We ran SevenNet-l3i5 (machine-learned potential) on ordered Sc0.75Ga0.25N [No. 123] and found that its average volume per atom is 11.2 Å3/atom.
When In2Al4As4BiP [P3m1] (at 3 GPa) is calculated with SevenNet-l3i5 (machine-learned potential), the average volume per atom is 25.3 Å3/atom.
When ordered Ge1.5Si1.5N4 [No. 146] ((0001) biaxial strain, ε = -3%) is calculated with GLLB-SC, the calculated bandgap energy is 5.15 eV.
When AgBiO2 [No. 15] is calculated with GGA-PBE, the average volume per atom is 16.4 Å3/atom.
We ran HSE on LiAg3O2 [No. 224] and found that its calculated bandgap energy is 0.00 eV.
We ran GGA-PBEsol on Ta2WMoP4 [Pmm2] (+1% uniaxial strain along [100], other dimensions held) and found that its density of states N(E) averaged over approximately E_F ± 0.2 eV is 0.436 states/eV per atom, its energy relative to the unstrained structure is 1.447 meV per atom and its uniaxial stress (+ tensile, − compressive) is 3.185 GPa.
We ran GGA-PBE on CSi3 [No. 12] and found that its avg. NN distance at the C site (4 neighbors) is 2.005 Å.
When Nb7V [No. 10] is calculated with PET-OMAD-S (machine-learned potential), the VRH shear modulus G is 22.02 GPa and the E_Hill is 62.95 GPa.
We ran vdW-DF-C09 on Ba2NbTiO6 [No. 123] ([100], [001] shear strain component = +5.4%) and found that its density of states N(E) averaged over approximately E_F ± 0.2 eV is 0.198 states/eV per atom.
When sodium hexafluorophosphate (NaPF6) [No. 225] is calculated with rev-vdW-DF2 (remark: doubtful), the orientationally averaged effective hole mass (harmonic average) is 5.907 mₑ.
We ran rev-vdW-DF2 on MnSeO4 [Ama2] and found that its magnetization M is 0.50 Bohr magnetons per atom.
When BAl5N5P [No. 156] is calculated with LDA, the formation energy per atom is -1.47 eV per atom.